crystal, space group, case, functional, result
MnNi4Ge(100) slab, No. 12, 11.2 Å film, DFT-PBEsol, γ_surf 2.5 J m-2
MoAl(100) slab, No. 129, 6.4 Å film, DFT (r2SCAN), density of states N(E) averaged over approximately E_F ± 0.2 eV 0.827 states/eV per atom